orthorhombic CdSO₄ (cadmium sulphate) (space group Cmcm)
functional: DFT (r2SCAN)
temperature coefficient of the conduction band edge at 300 K (fixed lattice): -0.46 meV/K
zero-point renormalization of the conduction band minimum at fixed lattice parameters: -192 meV
fixed-lattice ΔE_CBM(300 K): -286 meV

CdAs2 (space group I4122)
functional: DFT (r2SCAN)
temperature coefficient of the conduction band edge at 300 K (fixed lattice): -0.09 meV/K
zero-point renormalization of the conduction band minimum at fixed lattice parameters: -9 meV
fixed-lattice ΔE_CBM(300 K): -33 meV

tetragonal Pr₂Be₂GeO₇ (space group P4̄2₁m)
functional: DFT (r2SCAN)
temperature coefficient of the valence band edge at 300 K (fixed lattice): 0.43 meV/K
VBM ZPR (fixed lattice): 343 meV
valence band edge shift at 300 K (fixed lattice): 410 meV

tetragonal FeGa₃ (iron trigallide) (space group P4₂/mnm)
functional: DFT (r2SCAN)
temperature coefficient of the conduction band edge at 300 K (fixed lattice): -0.22 meV/K
zero-point renormalization of the conduction band minimum at fixed lattice parameters: -37 meV
fixed-lattice ΔE_CBM(300 K): -84 meV

Zn3BeO4 (space group Pmn21)
functional: DFT (r2SCAN)
temperature coefficient of the valence band edge at 300 K (fixed lattice): 0.20 meV/K
VBM ZPR (fixed lattice): 201 meV
valence band edge shift at 300 K (fixed lattice): 230 meV

cubic IrSbTe (space group P2₁3)
functional: DFT (r2SCAN)
temperature coefficient of the conduction band edge at 300 K (fixed lattice): -0.14 meV/K
zero-point renormalization of the conduction band minimum at fixed lattice parameters: -20 meV
fixed-lattice ΔE_CBM(300 K): -49 meV

rhombohedral MgZnTeSe (space group R3m)
functional: DFT (r2SCAN)
temperature coefficient of the conduction band edge at 300 K (fixed lattice): -0.28 meV/K
zero-point renormalization of the conduction band minimum at fixed lattice parameters: -34 meV
fixed-lattice ΔE_CBM(300 K): -101 meV

trigonal AgInP₂Se₆ (space group P3̄1c)
functional: DFT (r2SCAN)
temperature coefficient of the valence band edge at 300 K (fixed lattice): 0.18 meV/K
VBM ZPR (fixed lattice): 42 meV
valence band edge shift at 300 K (fixed lattice): 78 meV

Mg3CdSe4 (space group P-43m)
functional: DFT (r2SCAN)
temperature coefficient of the valence band edge at 300 K (fixed lattice): 0.42 meV/K
VBM ZPR (fixed lattice): 83 meV
valence band edge shift at 300 K (fixed lattice): 174 meV

triclinic ordered Hf₀.₅Ti₀.₅O₂ (space group P1̄)
functional: DFT (r2SCAN)
temperature coefficient of the valence band edge at 300 K (fixed lattice): 0.32 meV/K
VBM ZPR (fixed lattice): 288 meV
valence band edge shift at 300 K (fixed lattice): 338 meV

trigonal InSiTe₃ (space group P3̄1m)
functional: DFT (r2SCAN)
temperature coefficient of the valence band edge at 300 K (fixed lattice): 0.11 meV/K
VBM ZPR (fixed lattice): 17 meV
valence band edge shift at 300 K (fixed lattice): 42 meV

Ga2Te5 (space group I4/m)
functional: DFT (r2SCAN)
temperature coefficient of the valence band edge at 300 K (fixed lattice): 0.22 meV/K
VBM ZPR (fixed lattice): 23 meV
valence band edge shift at 300 K (fixed lattice): 76 meV

rhombohedral Al4C3 (space group R-3m)
functional: DFT (r2SCAN)
temperature coefficient of the conduction band edge at 300 K (fixed lattice): -0.20 meV/K
zero-point renormalization of the conduction band minimum at fixed lattice parameters: -119 meV
fixed-lattice ΔE_CBM(300 K): -148 meV

chalcopyrite magnesium silicon phosphide (space group I4̄2d)
functional: DFT (r2SCAN)
temperature coefficient of the valence band edge at 300 K (fixed lattice): 0.20 meV/K
VBM ZPR (fixed lattice): 50 meV
valence band edge shift at 300 K (fixed lattice): 87 meV

orthorhombic SrGa₂Se₄ (strontium selenogallate) (space group Cccm)
functional: DFT (r2SCAN)
temperature coefficient of the conduction band edge at 300 K (fixed lattice): -0.19 meV/K
zero-point renormalization of the conduction band minimum at fixed lattice parameters: -42 meV
fixed-lattice ΔE_CBM(300 K): -81 meV

MgB4 (space group Pnma)
functional: DFT (r2SCAN)
temperature coefficient of the conduction band edge at 300 K (fixed lattice): -0.16 meV/K
zero-point renormalization of the conduction band minimum at fixed lattice parameters: -84 meV
fixed-lattice ΔE_CBM(300 K): -111 meV

rhombohedral SbSiTe₃ (space group R3̄)
functional: DFT (r2SCAN)
temperature coefficient of the conduction band edge at 300 K (fixed lattice): -0.27 meV/K
zero-point renormalization of the conduction band minimum at fixed lattice parameters: -28 meV
fixed-lattice ΔE_CBM(300 K): -93 meV

tetragonal BeCdSn₂P₄ (space group I4̄)
functional: DFT (r2SCAN)
temperature coefficient of the conduction band edge at 300 K (fixed lattice): -0.23 meV/K
zero-point renormalization of the conduction band minimum at fixed lattice parameters: -42 meV
fixed-lattice ΔE_CBM(300 K): -88 meV

cubic ordered In₀.₇₅Al₀.₂₅Sb (space group P4̄3m)
functional: DFT (r2SCAN)
temperature coefficient of the conduction band edge at 300 K (fixed lattice): -0.08 meV/K
zero-point renormalization of the conduction band minimum at fixed lattice parameters: -7 meV
fixed-lattice ΔE_CBM(300 K): -26 meV

icosahedral boron arsenide (B₆As)
functional: DFT (r2SCAN)
temperature coefficient of the valence band edge at 300 K (fixed lattice): 0.10 meV/K
VBM ZPR (fixed lattice): 84 meV
valence band edge shift at 300 K (fixed lattice): 96 meV

NaBa3NbO6 (space group R-3c)
functional: DFT (r2SCAN)
temperature coefficient of the valence band edge at 300 K (fixed lattice): 0.50 meV/K
VBM ZPR (fixed lattice): 329 meV
valence band edge shift at 300 K (fixed lattice): 414 meV

cubic PtIn₆Ga₂O₈ (space group Fm3̄m)
functional: DFT (r2SCAN)
temperature coefficient of the valence band edge at 300 K (fixed lattice): 0.52 meV/K
VBM ZPR (fixed lattice): 243 meV
valence band edge shift at 300 K (fixed lattice): 360 meV

InAl7N8 (space group Cm)
functional: DFT (r2SCAN)
temperature coefficient of the conduction band edge at 300 K (fixed lattice): -0.20 meV/K
zero-point renormalization of the conduction band minimum at fixed lattice parameters: -142 meV
fixed-lattice ΔE_CBM(300 K): -169 meV

monoclinic Y₂SiO₅ (YSO) (space group P2₁/c)
functional: DFT (r2SCAN)
temperature coefficient of the conduction band edge at 300 K (fixed lattice): -0.38 meV/K
zero-point renormalization of the conduction band minimum at fixed lattice parameters: -273 meV
fixed-lattice ΔE_CBM(300 K): -328 meV